Simulation summary

When the reaction O-Hf(C5H5)(OH)2* + H2O → O-Hf(OH)3* + CpH (co-reactant's ligand exchange; following O-H* + HfCp(NMe2)3 → O-Hf(C5H5)(NMe2)2* + HNMe2 and then O-Hf(C5H5)(NMe2)2* + H2O → O-Hf(C5H5)(NMe2)(OH)* + HNMe2 and then O-Hf(C5H5)(NMe2)(OH)* + H2O → O-Hf(C5H5)(OH)2* + HNMe2; the grafted Hf is bonded to one O of the surface) on hydroxylated (101) surface of α-cristobalite SiO$_{2}$, 4.9 OH nm⁻², all single silanols (1.63 nm² simulation cell) is calculated with RPBE//r2SCAN+rVV10 (remark: r2SCAN+rVV10 missed its lab check on barriers; a higher saddle may lie on the way), the activation barrier (from the adsorbed state) is 1.31 eV, the transition-state energy (relative to the separated reactants) is 0.94 eV and the reverse barrier (from the adsorbed products) is 0.65 eV.
We ran HSE06-D3(BJ)//r2SCAN+rVV10 on the etch step (*Si)3SiH + H2O(g) + NH3(g) → (*Si)3Si(OH) + H2(g) + NH3(g) (H2O replacing H, with NH3 as the proton's relay) on Si(111) with one H on each top Si atom (in-plane supercell area: 1.15 nm2) (remark: r2SCAN+rVV10 missed its lab check on barriers; a higher saddle may lie on the way; the saddle covers only part of the step) and found that its activation barrier (from the adsorbed state) is 0.85 eV, its transition-state energy (relative to the separated reactants) is 0.32 eV and its reverse barrier (from the adsorbed products) is 1.05 eV.